PtPd2Al (space group I4/mcm) was studied in HSE, where its electronic density of states near the Fermi level (within about 0.2 eV) equals 0.422 states/eV per atom. Ca6ZnAl (space group I4/mmm) was studied in HSE (remark: doubtful: it includes the strain energy of another functional's geometry), where its formation energy per atom equals -0.10 eV/atom. Within HISS, Ti6Ge2Si (space group P31m, #157) is found to have an electronic density of states near the Fermi level (within about 0.4 eV) of 0.433 states/eV per atom. A Ge_As center (site 1 of 2) in La5As4Sb (space group Immm, #71) (1 out of 12) was studied in r²SCAN, where its substitution energy E_sub equals 2.46 eV. Within MS-PBEl, a Sc_Ca center in cubic antiperovskite Ca3GeO (space group Pm-3m, #221) (1 out of 24) (remark: doubtful: it includes the strain energy of another functional's geometry) is found to have a substitution energy E_sub of 0.59 eV. Within GW (G0W0@r2SCAN), K2PdF6 (potassium hexafluoropalladate(IV)) (space group P-3m1, #164) is found to have a calculated widest band gap in the vicinity of the Fermi level of 6.109 eV and a calculated HOMO-LUMO energy gap ΔEHL of 6.109 eV. Within BEEF-vdW, a V_Cu^0 center (site 2 of 3) in Cu6Ni6La (space group C2/m, #12) (26-site supercell, all Δμ = 0 relative to the elemental phases) (remark: doubtful: it includes the strain energy of another functional's geometry) is found to have an energy of formation of 0.89 eV. Cu substituting for Zn in BaCaZn (space group P4/nmm) (1 in 8) was studied in vdW-DF2, where its substitution energy E_sub equals 0.30 eV. A V_As^0 center (site 4 of 5) in Ga2In4PAs5 (space group Pmm2, #25) (24-site supercell, all Δμ = 0 relative to the elemental phases) was studied in HSE (remark: doubtful: it includes the strain energy of another functional's geometry), where its energy of formation equals 2.66 eV. A Zn_Cd center in CdMg3Se4 (space group P-43m, #215) (1 out of 8) was studied in BLYP (remark: doubtful: it includes the strain energy of another functional's geometry), where its substitution energy E_sub equals 0.04 eV. Within r²SCAN, La6Ag3Au (space group Amm2) is found to have a density of 7.661 g/cm³, an average nearest-neighbor distance ⟨dNN⟩ of 3.250 angstrom, a cell length a of 5.402 angstrom, a lattice parameter b of 5.408 angstrom, a lattice parameter c of 20.09 angstrom and a mean separation ⟨d⟩ between gold and its 8 closest neighbors of 3.267 angstrom. The (001) surface of Ti2MoGe6 (space group C222) (20.1 Å film) was studied in DFT-LDA, where its vacuum work function equals 4.09 eV. Within r²SCAN, a V_Sc^0 center (next to 1 Ga, 7 Ru and 6 Sc) in GaRu3Sc4 (space group R-3m, #166) (32-site supercell, all Δμ = 0 relative to the elemental phases) (remark: doubtful) is found to have an energy of formation of 2.47 eV. Within r2SCAN+D4, a (11-20)-oriented ZnCd2SSe2 surface (space group P3m1, #156) (4.1 Å thick film) is found to have a calculated direct band gap of 2.515 eV. a (110)-oriented GaCoMo surface (space group F-43m, #216) (9.8 Å thick film) was studied in WC (remark: doubtful: it includes the strain energy of another functional's geometry), where its surface energy γ equals 2.70 J/m^2. In4GaAsSb4 (space group R3m) was studied in r²SCAN, where its electronic density of states near the Fermi level (within about 0.4 eV) equals 0.052 states/eV per atom. Within r²SCAN, a (101)-oriented AuIr2Si2 surface (space group I4/mmm, #139) (3.5 Å thick film) is found to have a vacuum work function of 4.45 eV. a (110)-oriented Al2Pd surface (space group Fm-3m, #225) (6.2 Å thick film) was studied in GGA-PBEsol, where its vacuum work function equals 4.51 eV. Within r2SCAN-L, TaHf4Se10 (space group P-3m1, #164) (remark: doubtful: it includes the strain energy of another functional's geometry) is found to have a formation energy per atom of -1.34 eV/atom. Zn2AgCu3Sr4 (space group Cm, #8) was studied in BEEF-vdW, where its formation energy per atom equals -0.19 eV/atom. a (001)-oriented Al5Ru6Mo surface (space group Immm, #71) (6.3 Å thick film) was studied in HSE, where its vacuum work function equals 4.72 eV. Within DFT-LDA, ReNaKRbO4 (space group I-4, #82) is found to have a formation energy per atom of -1.87 eV/atom. A Sb_Sn center in stannite-type SnHgCu2Te4 (1 out of 4) was studied in r²SCAN (remark: doubtful: it includes the strain energy of another functional's geometry), where its substitution energy E_sub equals 0.87 eV. Within HSE, a (110)-oriented AlRbS2 surface (space group Ama2, #40) (5.2 Å thick film) is found to have an ionization energy of 5.87 eV. Rb2CsI3Br6 (space group C2/m, #12) was studied in r²SCAN, where its calculated Eg equals 2.07 eV. Rh substituting for Si in Ta2Si (space group I4/mcm) (1 in 8) was studied in HSE, where its electronic density of states near the Fermi level (within about 0.4 eV) equals 0.422 states/eV per atom. Within GGA-PBEsol, a (110)-oriented PtMoVTi surface (space group F-43m, #216) (8.7 Å thick film) is found to have a surface energy γ of 2.50 J/m^2. Within PET-OMat-S+D3(BJ) (machine-learned potential), Sn3Zn4GeN8 (space group P1, #1) is found to have a B0 of 145 GPa. Within r2SCAN+SOC, Pt2ZrHfLa2 (space group Ibam, #72) is found to have a calculated Eg of 0.00 eV. A V_Mg^0 center in PtRhFeMg (space group F-43m, #216) (32 atoms per supercell) was studied in r²SCAN, where its electronic density of states near the Fermi level (within about 0.4 eV) equals 0.609 states/eV per atom, its spin polarization around the Fermi energy equals -58.94 %, its total magnetic moment per cell equals 36.51 μ_B and its largest local magnetic moment (spin contribution) equals 3.575 μ_B. A Fe_Ni center in layered perovskite NiRb2F4 (1 out of 4) was studied in MS-PBEl, where its total magnetic moment per cell equals 2 μ_B and its largest local magnetic moment (spin contribution) equals 3.647 μ_B. Within HISS, the (001) surface of Nb6Mo5Mn (space group Immm) (13.4 Å film) is found to have a vacuum work function of 4.70 eV.